Simulation summary

When PdS6I2 (space group P-1) is calculated with HSE06 hybrid DFT, the calculated band gap is 1.56 eV. When the Mössbauer signal from 99Ru nuclei in Zn9Ru2La3 (space group Immm, no. 71) is calculated with r2SCAN meta-GGA, the Ru Mössbauer isomer shift with respect to ruthenium metal is -0.37 mm/s, the ruthenium nuclear quadrupole coupling e²Qq is -0.31 mm/s, the electric field gradient Vzz at Ru is -3.95 ×10²¹ V/m² and the quadrupole asymmetry parameter for ruthenium is 0.71.